| formula | symmetry | case | theory | result |
|---|---|---|---|---|
| orthorhombic ordered HgSe$_{0.2}$Te$_{0.8}$ | Imm2, orthorhombic | lattice fixed to that of Cd$_{5}$SeTe$_{4}$ | HSE06 | calculated band gap 0.0 eV |
| rhombohedral Be$_{2}$CdZn$_{2}$Se$_{5}$ | R3m, rhombohedral | - | r2SCAN | electron band mass 0.16 m0 |
| VPbO2 | R-3m | +2% uniaxial strain along [1-100] | r2SCAN | net magnetization 0.5 μB/atom |
| orthorhombic aluminum tetraoxycarbide | Cmc2$_{1}$, orthorhombic | +2.25% [001] uniaxial strain | DD-RSH-CAM | calculated band gap 6.5 eV |